DFT results

a (001)-oriented monoclinic RbNaMgO2 surface [C2/c, No. 15] (4.6 Å film) was studied in HSE06, where its electron affinity χ equals 1.4 eV.

Within r2SCAN, fluorine replacing chlorine in a sheet of CdClI (1 in 12) (remark: doubtful) is found to have an electron affinity χ of 3.4 eV.

Within HSE12, S substituting for Se (site 2 of 4) in a sheet of WMo2Se4Te2 (1 in 12) (remark: doubtful) is found to have an electron affinity χ of 3.8 eV.

Within r2SCAN, a (010)-oriented monoclinic BaI2O6 surface [C2/c, No. 15] (7.9 Å film) is found to have an electron affinity χ of 2.9 eV.

Within PBEsol, a (100)-oriented tetragonal Cs2CuAuCl2Br4 surface [I4/mmm, No. 139] (3.7 Å film) is found to have an electron affinity χ of 5.0 eV.

Within vdW-DF3-opt2, a nanosheet of monoclinic WMoS2Se2 [C2/m, No. 12] (3 layers) (remark: doubtful) is found to have an electron affinity χ of 3.9 eV.

a (11-20)-oriented rhombohedral AcGaF6 surface [R-3m, No. 166] (7.1 Å film) was studied in r2SCAN, where its electron affinity χ equals 2.4 eV.

Within HISS, the (010) surface of La2ZnPtO6 [P21/c] (11.4 Å film) is found to have an electron affinity χ of 4.2 eV.

a (010)-oriented orthorhombic La3ScO6 surface [Amm2, No. 38] (4.7 Å film) was studied in r²SCAN+D3(BJ), where its electron affinity χ equals 2.4 eV.

a (101)-oriented tetragonal Ge2Si surface [I41/amd, No. 141] (3.9 Å film, hydrogen-capped) was studied in AM05, where its electron affinity χ equals 2.7 eV.

A (11-20) film of KNaGe2As2 (about 8 Å thick, with Li for the outermost Na) was studied in PBEsol (remark: doubtful: the cells may differ in a second way, such as a distortion that only some of them made, so their differences needn't come from the stated change), where its electron affinity χ equals 2.3 eV.

a (010)-oriented monoclinic Pb3CdSeTe3 surface [Cm, No. 8] (6.6 Å film) was studied in HISS, where its electron affinity χ equals 4.1 eV.